Calculated properties

## C17H15NO5 (P-1)
DFT-HSE06 results
computed band gap: 3.4 eV

## NpBi$_3$Rb$_3$S$_8$ (R$\bar{3}$m)
DFT-HSE06 results
computed band gap: 2.3 eV

## V$_2$O$_3$F$_3$ (P1)
DFT-HSE06 results
computed band gap: 3.0 eV

## NbKCs$_2$Te$_4$ (I$\bar{4}$2m)
DFT-HSE06 results
computed band gap: 1.8 eV

## Ti$_3$Y$_3$O$_8$Se$_2$ (P2$_1$/m)
DFT-HSE06 results
computed band gap: 1.6 eV

## Y2MgPd9 (P4/mmm)
DFT-r2SCAN results
computed band gap: 0.0 eV

## Tl$_3$ICl$_2$ (Immm)
DFT-HSE06 results
computed band gap: 2.6 eV

## C$_{10}$H$_8$CuN$_2$O$_6$V$_2$ (P$\bar{1}$)
r2SCAN+rVV10 results
computed band gap: 1.5 eV

## BaYPd2Al4 (Amm2)
DFT-r2SCAN results
computed band gap: 0.0 eV

## RbCdAsF6 (P312)
DFT-HSE06 results
computed band gap: 5.6 eV

## FeNa$_6$Br$_6$Cl$_2$ (Fm$\bar{3}$m)
DFT-HSE06 results
computed band gap: 3.9 eV

## Al2SbAs (I-42d)
DFT-HSE06 results
computed band gap: 1.8 eV

## CrIn$_2$Br$_4$ (I4/mmm)
DFT-HSE06 results
computed band gap: 0.1 eV

## Bi$_6$PtBa$_2$ (P$\bar{3}$m1)
r2SCAN+rVV10 results
computed band gap: 0.0 eV

## PuInK$_2$F$_8$ (I$\bar{4}$m2)
DFT-HSE06 results
computed band gap: 2.9 eV

## MnCa$_2$Se$_3$ (Pnma)
DFT-HSE06 results
computed band gap: 2.7 eV

## CsMnPuCl6 (P312)
r2SCAN+U+rVV10 results
computed band gap: 1.1 eV

## SnPt$_{15}$Mn$_4$ (P4/mmm)
DFT-r2SCAN results
computed band gap: 0.0 eV

## FeNiLa$_3$S$_7$ (P6$_3$)
DFT-HSE06 results
computed band gap: 2.5 eV

## Au$_4$PdTi (C2/m)
DFT-HSE06 results
computed band gap: 0.0 eV

## Pa$_2$CH$_2$ (P$\bar{3}$m1)
DFT-r2SCAN results
computed band gap: 0.0 eV

## Fe$_3$MnW$_2$ (P6$_3$/mmc)
DFT-r2SCAN results
computed band gap: 0.0 eV

## Rh$_3$LaBAs (Cmcm)
DFT-HSE06 results
computed band gap: 0.0 eV

## C$_{13}$H$_{14}$N$_6$O$_2$ (P$\bar{1}$)
r2SCAN+rVV10 results
computed band gap: 3.1 eV